Compound & Case & Method & Remark & Cu antisite to nearest Al separation [angstrom] & Distance from the Cu antisite atom to the nearest other Cu atom [angstrom] & Cu antisite to nearest Ti separation [angstrom] & Cu antisite to nearest N separation [angstrom] & net Bader charge of the antisite Cu [e] & Voronoi volume at the Cu antisite site [Å^3] \\
\hline
Cu substituting for Al at the coincidence interface of Al-terminated θ-CuAl2(001) with TiN(001) & most stable site, one antisite atom per 0.72 nm², matched at 1:4 surface cells, rotated by 0°, TiN strained by 0.3% and 0.3% & r2SCAN & an idealized interface, with no sites tried inside the TiN & 2.48 & 2.61 & 2.82 & 3.11 & -1.60 & 14.5 \\